Computed values

[GGA-PBEsol] VWCN(11-20) surface [R3m], 7.6 Å thick film (remark: doubtful: it includes the strain energy of another functional's geometry): surface energy = 2.63 J/m2
[r²SCAN] FeCoNi(100) surface [I4mm], 4.9 Å thick film: work function = 4.48 eV
[DFT-LDA] TiWN(11-20) surface [P3m1], 6.0 Å thick film: calculated band gap = 0.00 eV
[SCAN] ZrTiS4 [P21/m], neutral Zr vacancy, 24-atom cell, from the pure elements (remark: doubtful: it includes the strain energy of another functional's geometry): defect formation energy = 6.64 eV
[GGA-PBEsol] NiCuSi [F-43m], (110) surface, 9.5 Å film: mean distance to the nearest neighbour = 2.293 Å, distance between the film's outermost nuclei = 7.865 Å, shortest distance between two atoms = 2.264 Å
[rSCAN] Na3LiI4 [Pm-3m] (remark: doubtful: it includes the strain energy of another functional's geometry): energy of mixing from NaI and LiI in the Fm-3m structure = 12.92 meV/atom
[HSE06@PBE] A-type Y2O3(0001) surface [P-3m1], 5.8 Å thick film: calculated smallest direct gap = 5.853 eV; vs experiment: bulk Y2O3 (cubic, Ia-3): band gap 5.6 eV
[DFT-LDA] LiC12 [P6/mmm], sheet, 2 layers: density of states within about 0.2 eV of the Fermi level = 0.141 states/eV per atom
[PBE+D3(BJ)] WMoS4 [R3m], neutral antisite sulfur on the tungsten sublattice (S_W), 24-atom supercell, referenced to the pure elements: defect formation energy = 6.29 eV
[PET-OMat-S (machine-learned potential)] Ge9Si [R3m]: shear modulus (Hill average) = 44.24 GPa, Young's modulus (Hill average) = 105.7 GPa, elastic constant C11 = 123.3 GPa, elastic constant C12 = 28.98 GPa, elastic constant C13 = 21.04 GPa, elastic constant C33 = 131.2 GPa
[PW91] GeSi5N8 [Pm]: calculated widest gap near the Fermi level = 4.009 eV, calculated gap between filled and empty levels = 4.009 eV
[r²SCAN] NbMoN2 [P3m1], neutral missing nitrogen atom (V_N) (site 1 of 4), 32-atom supercell, referenced to the pure elements (remark: doubtful: it includes the strain energy of another functional's geometry): defect formation energy = 1.94 eV